Computed values

| formula | space group | theory | computed band gap [eV] |
|---|---|---|---|
| PbCd4Se5 | Imm2 | HSE | 1.96 |